Simulation summary

* lanthanum palladium silicide (LaPdSi) [P-6m2], -1.2% strain applied along the [1-100] axis: LAK volume 23.3 Å³ per atom
* tin germanide (Sn3Ge5) [Cm]: r2SCAN density of electronic states g(E) within roughly 0.4 eV on either side of the Fermi level 0.065 states/eV per atom, alloy formation energy referenced to the P63/mmc phases of germanium and tin 47.59 meV/atom